| formula | system | method | remark | log10 of the uptake selectivity for Ru(0001) over SiO2 (ratio of rates) at 150 °C |
|---|---|---|---|---|
| bare Ru(0001) versus amorphous SiO2 with 4.1 OH per nm² | initial uptake of (benzene)(1,3-cyclohexadiene)ruthenium after the inhibitor bis(dimethylamino)dimethylsilane (100 Pa; a layer with a one-molecule gap in each cell wherever it stays), precursor at 10 Pa | transition-state theory on rev-vdW-DF2//r2SCAN+rVV10 (no better than guessing on published processes) | this method missed its lab check on sticking probabilities; first steps on ideal surfaces, not a film's selectivity; one patch of a glass that a learned potential made; the slab has a lower form; this approach missed its lab check on selectivity; uptake on Ru(0001) may be too high; uptake on SiO2 is rough | 20.6 |